Calculated properties

Fr2TlInI6 [Fm-3m], on the lattice of Fr2TlInBr6
functional: r²SCAN
mean high-frequency relative permittivity: 6.604
isotropically averaged refractive index n(λ → ∞): 2.570
linear birefringence (e-ray index minus o-ray index): 0.000

tetragonal Zr3ScCd4 intermetallic [I4mm]
functional: OFR2
ΔEf: -0.16 eV per atom

Si3Ge2Sn [I-4m2], -2.4% uniaxial strain along [001]
functional: PET-OMat-S (machine-learned potential)
atomic volume: 23.5 Å^3/atom

tetragonal titanium copper silicide (TiCu2Si) [P4/mmm]
functional: HSE06
remark: doubtful: it relaxed to a cell whose proportions differ from the given one's by over 8%
atomic volume: 13.3 Å^3/atom

trigonal palladium indium antimonide (Pd9InSb2) [P-3m1]
functional: PBEsol
DOS near EF (about ±0.4 eV): 0.382 states/eV per atom
G_Hill: 62.67 GPa
VRH-averaged elastic modulus E: 168.1 GPa
elastic modulus C11: 264.8 GPa
elastic modulus C12: 136.3 GPa
elastic modulus C13: 126.5 GPa

tetragonal CaCl2Cs2I2 [I4/mmm]
functional: r2SCAN+D3(BJ)
atomic volume: 40.2 Å^3/atom

monoclinic Br2FHRb4 [P2/m]
functional: r²SCAN
remark: doubtful
hole effective mass (harmonic mean over directions): 3.182 m_e

B2CO [I-42d], at 5 GPa
functional: r²SCAN
lattice constant a: 3.686 Å
cell length c: 7.431 Å
ρ: 3.264 g/cm^3
average nearest-neighbor distance: 1.580 Å
shortest O–neighbor distance in the first coordination shell: 1.645 Å
distance from O to its farthest first-shell neighbor: 1.645 Å